Computed values

1. Zr₄GaC₂As in P-6m2: r2SCAN meta-GGA states at the Fermi level 0.42 per eV per atom
2. Cd(NH₃)₂Cl₂ in C2/m: HSE06 hybrid DFT computed least direct gap 5.09 eV, computed band gap with spin-orbit coupling 5.07 eV
3. GdCl₃·6H₂O in P2/c: HSE06 hybrid DFT computed least direct gap 7.00 eV
4. SrScSi₄ in Pbam: r2SCAN meta-GGA plasma frequency 2.85 eV, rms Fermi velocity 3.92 ×10⁵ m/s, resistivity times mean free path 25.6 ×10⁻¹⁶ Ω m², lowest plasma frequency 2.25 eV, highest plasma frequency 3.33 eV, resistivity times mean free path along best axis 20.4 ×10⁻¹⁶ Ω m²
5. TaAgAu2 in P4/mmm: r2SCAN meta-GGA electrons per atom (filled shells, Ta 5d) 4.1, band centre from the Fermi level (filled shells, Ta 5d) -2.64 eV, electrons per atom (filled shells, Ag 4d) 9.9, band centre from the Fermi level (filled shells, Ag 4d) -4.60 eV, electrons per atom (filled shells, Au 5d) 9.6, band centre from the Fermi level (filled shells, Au 5d) -5.15 eV
6. Zr₂TiNi₂Pd₂As₄ in Pm: r2SCAN meta-GGA resistivity times mean free path along worst axis 252 ×10⁻¹⁶ Ω m²
7. LaZnBiO in P4/nmm: r2SCAN meta-GGA electron density of states mass 0.33 m_e, effective density of conduction states at 300 K 4.7e+18 per cm³, distance to the next conduction band 1.04 eV, hole mass 0.29 m_e, hole density of states mass 1.7 m_e, effective density of valence states at 300 K 5.5e+19 per cm³
8. LaThN2 in R-3m: r2SCAN meta-GGA states at the Fermi level per eV per atom of its element (La 5d) 0.66, states at the Fermi level per eV per atom of its element (La 4f) 0.076, states at the Fermi level per eV per atom of its element (Th 6d) 0.29, states at the Fermi level per eV per atom of its element (Th 5f) 0.18, states at the Fermi level per eV per atom of its element (N 2p) 0.052